Calculated properties

[SevenNet-l3i5 (machine-learned potential)] CoNi2RhAl4 [Pmmm]: K_0 = 171 GPa
[GFN1-xTB (tight binding)] InGaAlAs3 [Cm]: K_0 = 60 GPa
[GGA-PBEsol] Cs2NaCuO2 [C2/m]: K_0 = 11 GPa
[PET-OMat-S (machine-learned potential)] NaLiBa2As2 [P-62m]: K_0 = 30 GPa
[MACE-MPA-0 (machine-learned potential)] LuVIn [Fmm2]: K_0 = 60 GPa
[GGA-PBE] HfPtSi [F-43m]: K_0 = 161 GPa
[PET-OMAD-S (machine-learned potential)] ordered In0.4Sc0.6N [Immm]: K_0 = 189 GPa
[GGA-PBEsol] ordered CdSe0.25Te0.75 [Pmm2]: K_0 = 44 GPa